formula & symmetry & functional & remark & formation energy [eV atom⁻¹] \\
\hline
CaLaRu4P4 & Cmmm & DFT (PBEsol) & doubtful: it relaxed to a cell whose proportions differ from the given one's by over 8% & -1.03 \\
Sr₃MgIn₂ & P4/mmm & DFT (PBEsol) & - & -0.33 \\
Hg₇S₂Te₅ & R3m & r2SCAN meta-GGA & - & -0.17 \\
ordered Na₀.₅Li₁.₅Se & P-4m2 & DFT-LDA & - & -1.20 \\
Hf₃Si₅C₈ & P3m1 & r2SCAN meta-GGA & - & -0.18 \\
Ti2Al3Ag3 & Pm & HSE06 hybrid DFT & doubtful: the cells may differ in a second way, such as a distortion that only some of them made, so their differences needn't come from the stated change & -0.16 \\
Ag₂HfBr₂Cl₄ & C2/m & r²SCAN+rVV10 & - & -1.42 \\
Cd₄Zn₂Se₅Te & P3m1 & N12 & - & -0.50 \\